Calculated properties

## VPdTe4, ultrathin sheet
HSE06 results
average DOS within approximately ±0.4 eV of the Fermi level: 0.279 states/eV per atom
spin polarisation of the electronic states near the Fermi level: -6.11 %
largest local spin magnetic moment μ_spin: 1.529 μ_B

## Ta2WVS8 [Pmm2], Cl-on-S substitution (next to 1 Ta and 2 V), 1 in 16
r2SCAN+D3(BJ) results
a-axis length: 3.257 Å
lattice parameter b: 12.24 Å
cell length c: 5.638 Å
⟨dNN⟩ (dopant site, 3-fold coordination): 2.493 Å
volume change per atom: -0.032 %

## CoTe [P4/nmm], ultrathin sheet, 2 layers
r2SCAN+rVV10 results
energy of cleavage: 0.57 J m⁻²

## MgScGa [Pnma], (001) surface, 4.1 Å film
r²SCAN results
average DOS within approximately ±0.2 eV of the Fermi level: 1.153 states/eV per atom

## L12 NbIr3, W-on-Nb substitution, 1 in 8
WC results
average DOS within approximately ±0.4 eV of the Fermi level: 0.417 states/eV per atom

## Cs2SnCl4Br2 [I4/mmm]
r2SCAN+SOC results
calculated E_gap: 2.62 eV

## Ti2CoPd [P4/mmm], Nb-on-Ti substitution, 1 in 16
PBEsol results
substitution energy: 0.56 eV

## Nb5In [P4/mmm]
PBEsol results
remark: without LO-TO splitting
top zone-centre optical mode: 223 1/cm

## RuNi4 [I4/m], (110) surface, 11.9 Å film
r²SCAN results
mean NN distance: 2.435 Å
slab thickness between the outermost nuclei: 10.84 Å
shortest nearest-neighbor distance: 2.386 Å

## NbWMo2C2(001) surface [P21], 12.1 Å film
r²SCAN results
mean NN distance: 2.090 Å
slab thickness between the outermost nuclei: 10.68 Å
shortest nearest-neighbor distance: 2.010 Å

## In3Al2N2P3(100) surface [Imm2], 7.5 Å film
HSE12s results
IP: 5.40 eV

## ordered LaP0.8As0.2, (001)-oriented slab, about 11 Å thick ({110} on the underlying cubic axes)
PBEsol results
average DOS within approximately ±0.2 eV of the Fermi level: 0.364 states/eV per atom

## Co2PdNi6 [C2/m], (001) surface, 21.3 Å film
HSE06 results
WF: 4.07 eV

## Li4BaBi2(10-10) surface [R-3m], 7.0 Å film
PET-OMat-S (machine-learned potential) results
remark: doubtful: the cells may differ in a second way, such as a distortion that only some of them made, so their differences needn't come from the stated change
surface energy: 0.60 J m⁻²

## NaPSe3 [C2/m]
revTPSS results
remark: doubtful
directionally averaged hole effective mass (harmonic mean): 0.752 m₀

## SbS2 [C2/m], sheet, 2 layers
GW (G0W0 from r2SCAN) results
calculated Eg^dir: 2.342 eV